amorphous InGaZnO4 (cooled at 270 K/ps), O atom (neighbours Ga at 1.92 Å (which has 4 O), Zn at 1.96 Å (4 O), Zn at 2.07 Å (4 O), Zn at 2.08 Å (4 O); 2.9 Å from the defect) at an O vacancy (charge +2; the missing O was bonded to 2 In and 2 Zn; nearest metals In at 2.4 Å, Zn at 2.4 Å, In at 2.4 Å, Zn at 2.5 Å and Zn at 3.2 Å)
functional: r²SCAN
remark: not checked against measurements; a learned potential made the glass; without the cell's charged background, about 0.2 eV higher per unit of positive charge; with the core hole its sign may differ
initial-state chemical shift of the O 1s binding energy from its mean in the defect-free film: 0.95 eV
initial-state O 1s core-level binding energy shift relative to the same atom in the defect-free structure: 0.67 eV